Formula & Symmetry & Case & Method & Remark & Result \\
\hline
amorphous gallium zinc oxide (1:1 Ga:Zn) with one O replaced by Cl & - & - & DD-PBE0 & a learned potential made the glass; not checked against measurements & standard deviation over sites of the Fermi level, counted upwards from the conduction band minimum, at which the ion takes two electrons and parts into a neutral O vacancy and a distant ion (charge +1) 0.39 eV \\
wurtzite BeO & No. 186 & C at the Be position, q = -2, C displaced from the lattice site on relaxation, similar to a vacancy–interstitial complex & PBEsol & - & distance r(C–O) to the 2nd nearest of the O atoms adjacent to C or to its site before relaxation 2.58 angstrom; C–O stretching force constant for the 2nd nearest O atom among the neighbors of C and of its initial site -0.7 eV/Å²; carbon–oxygen separation (3rd closest O atom neighbouring C or its initial position) 2.97 angstrom; stretching constant k(C–O) for the 3rd nearest O among atoms neighboring C or its starting site 0.1 eV/Å²; C–O distance (4th nearest O among the neighbors of C and of its original site) 3.16 angstrom; C–O stretching force constant for the 4th nearest O among the neighbors of C and of its initial site -0.3 eV/Å² \\